Calculated properties

PBEsol (partly with r²SCAN force constants) + T-matrix and Boltzmann transport run on 4H-SiC, Ga_C defect, 4H, C(h) site, charge state +1, 2 unpaired electrons, free-carrier scattering neglected, defect concentration 1×10²⁰ cm⁻³, directionally averaged (remark: the same calculation in r2SCAN missed its lab check on dopants that give free carriers; the defect's scattering is probably a little low; leaves out scattering by the defect's spin or reorientation; from a small supercell, whose images affect the defect strongly; sensitive to a small gap between the defect's levels) finished: lattice thermal conductivity at 200 K = 189 W/(m K), lattice thermal conductivity at 400 K = 96.0 W/(m K), lattice thermal conductivity at 600 K = 69.0 W/(m K)